Calculations on the reaction NH3* → NH2* + H* on Ru(0001) precovered with 1.3 dmbd per nm² (1.59 nm² cell, dmbd: 2,3-dimethylbutadiene) with rev-vdW-DF2 (remark: this method missed its lab check on clean surfaces' barriers; any barrier to entering the layer is left out) yield a transition-state energy relative to the gas-phase reactant of 0.18 eV.
With r²SCAN+rVV10//rev-vdW-DF2, we obtain for the reaction Al(C2H5)3* → Al(C2H5)2* + C2H5* on Al-terminated θ-CuAl2(001) precovered with 2.2 dmap per nm² (1.83 nm² cell, dmap: 1-dimethylamino-2-propoxide) (remark: the same calculation in rev-vdW-DF2 missed its lab check on clean surfaces' barriers; the layer rearranges into a higher form than its reference, and a lower one may exist) a transition-state energy relative to the gas-phase reactant of 0.12 eV.
With rev-vdW-DF2, we obtain for the reaction Mo(N(CH3)2)4* → Mo(N(CH3)2)3* + N(CH3)2* on Si-terminated tetragonal MoSi2(112) precovered with 15.7 Si per nm² (1.65 nm² cell) (remark: this method missed its lab check on clean surfaces' barriers; the barrier may be too high, as the path starts above the reactants' lowest state; the search may have missed a lower arrangement of the layer; the layer is metastable) a transition-state energy relative to the gas-phase reactant of -2.22 eV.
With r²SCAN+rVV10//rev-vdW-DF2, we obtain for the bond scission of adsorbed SiH₂F₂ that gives SiH₂F* and F* on rhodium (211) (remark: the same calculation in rev-vdW-DF2 missed its lab check; it probably has a faster way to split; only an estimate, as no saddle converged; the slab's lower magnetic state isn't used; a reactant or product has no intact minimum) a transition-state energy relative to the gas-phase reactant of -1.49 eV.
Calculations on dissociation of adsorbed Si₃H₈ into SiH₃SiH₂SiH₂* and H* on Si-terminated CoSi₂(111) with rev-vdW-DF2 (remark: this method missed its lab check; the saddle is mainly another motion than the bond's breaking) yield a transition-state energy relative to the gas-phase reactant of -0.20 eV.
With rev-vdW-DF2, we obtain for SiI₃N(C(CH₃)(NCH(CH₃)₂))(CH(CH₃)₂)* → iPr-amd* + SiI₃* on the Ni-terminated δ-Ni₂Si(100) surface (axes b < a < c) (iPr-amd: N,N'-diisopropylacetamidinate) (remark: this method missed its lab check; the path may rise further; only an estimate, as no saddle converged; further bonds break past the saddle) a transition-state energy relative to the gas-phase reactant of -1.89 eV.
Calculations on the dissociation of adsorbed SiFI₃ into adsorbed SiFI₂ and adsorbed I on the Ru/Si-terminated (110) surface of CsCl-type RuSi with RPBE//rev-vdW-DF2 (remark: the saddle is mainly another motion than the bond's breaking) yield a transition-state energy relative to the gas-phase reactant of 0.44 eV.
With optB88-vdW//rev-vdW-DF2, we obtain for the reaction HCOOH* → COOH* + H* on Mo(110) precovered with 2.7 CH2CHCH2 per nm² (1.12 nm² cell) (remark: the same calculation in rev-vdW-DF2 missed its lab check on clean surfaces' barriers; any barrier to entering the layer is left out) a transition-state energy relative to the gas-phase reactant of -1.13 eV.
Calculations on the elementary step Si₂Cl₆* → 2SiCl₃* on NiSi(111) (Ni/Si-terminated) with RPBE//rev-vdW-DF2 (remark: only an estimate, as no saddle converged) yield a transition-state energy relative to the gas-phase reactant of 1.55 eV.
Calculations on the H-elimination step cyclo[CH₂CH₂CH₂CH₂CH₂]* → cyclo[CH₂CH₂CH₂CH₂CH]* + H* on a CoAl(110) slab with Al/Co termination with RPBE//rev-vdW-DF2 yield a transition-state energy relative to the gas-phase reactant of 1.16 eV.
With r²SCAN+rVV10//rev-vdW-DF2, we obtain for the TiI₄(a) → TiI₃(a) + I(a) step on the C49-TiSi₂(021) slab terminated by Si (bulk cell with a < c < b) (remark: the same calculation in rev-vdW-DF2 missed its lab check; the saddle has no imaginary mode on a rigid slab; the surface itself rearranges; it probably has a faster way to split) a transition-state energy relative to the gas-phase reactant of -1.99 eV.
Calculations on C₂H₆(ads) → C₂H₅(ads) + H(ads) on Si-terminated tetragonal WSi₂(112) with RPBE//rev-vdW-DF2 yield a transition-state energy relative to the gas-phase reactant of 1.60 eV.
With RPBE//rev-vdW-DF2, we obtain for SiClI₃* dissociation to SiClI₂* + I* over Si-terminated TiSi(210) (lattice constants b < c < a) (remark: it probably has a faster way to split) a transition-state energy relative to the gas-phase reactant of -0.52 eV.
With RPBE//rev-vdW-DF2, we obtain for the bond scission of adsorbed BHI₂ that gives BI₂* and H* on copper (111) (remark: only an estimate, as no saddle converged) a transition-state energy relative to the gas-phase reactant of 0.52 eV.
With rev-vdW-DF2, we obtain for O₂(a) → 2 O(a) over Ir(111) predosed with O to 9.7 atoms/nm² (supercell area of 1.03 nm²) (remark: this method missed its lab check on clean surfaces' barriers; the barrier may be too high, as the path starts above the reactants' lowest state; the layer rearranges into a higher form than its reference, and a lower one may exist; the search may have missed a lower arrangement of the layer; any barrier to entering the layer is left out) a transition-state energy relative to the gas-phase reactant of -0.15 eV.
With optB88-vdW//rev-vdW-DF2, we obtain for the reaction cyclo[CH(SiH3)CHCHCHCH]* → (Cp)* + SiH3* on Sc/Si-terminated ScSi(010) (axes c < a < b) (remark: the same calculation in rev-vdW-DF2 missed its lab check) a transition-state energy relative to the gas-phase reactant of -1.83 eV.
With rev-vdW-DF2, we obtain for the reaction SiH2Cl2* → SiH2Cl* + Cl* on Co/Si-terminated CoSi(100) precovered with 8.5 Cl per nm² (1.17 nm² cell) (remark: this method missed its lab check on clean surfaces' barriers; the layer rearranges into a higher form than its reference, and a lower one may exist) a transition-state energy relative to the gas-phase reactant of 2.34 eV.
Calculations on the splitting of surface-bound SiH₃OC(CH₃)(CHC(CH₃)(O)) into surface-bound acac and SiH₃ fragments on the RhSi(011) slab terminated by silicon (structure type MnP, cell edges b < a < c) (acac: acetylacetonate) with RPBE//rev-vdW-DF2 (remark: DFT didn't follow the whole path) yield a transition-state energy relative to the gas-phase reactant of 0.58 eV.
With RPBE//rev-vdW-DF2, we obtain for the reaction Ni(acac)2* → Ni(acac)* + acac* on Al/Ni-terminated NiAl(110) precovered with 12.2 Al per nm² (1.64 nm² cell, acac: acetylacetonate) (remark: the barrier may be far too high, as the path may not begin at the reactant's lowest pose; the saddle has no imaginary mode on a rigid slab; the saddle is mainly another motion than the bond's breaking; the top lies below the separated reactants or products) a transition-state energy relative to the gas-phase reactant of -0.27 eV.
With RPBE//rev-vdW-DF2, we obtain for the reaction CH3CH2CH3* → CH3CH2CH2* + H* on Al/Sc-terminated Al3Sc(111) a transition-state energy relative to the gas-phase reactant of 1.77 eV.
Calculations on the reaction AlCl2I* → AlClI* + Cl* on Al/Rh-terminated RhAl(110) with rev-vdW-DF2 (remark: this method missed its lab check; the saddle has no imaginary mode on a rigid slab; the top lies below the separated reactants or products) yield a transition-state energy relative to the gas-phase reactant of -2.38 eV.
Calculations on the bond scission of adsorbed HCHO that gives HCO* and H* on platinum (111) with RPBE//rev-vdW-DF2 yield a transition-state energy relative to the gas-phase reactant of 0.25 eV.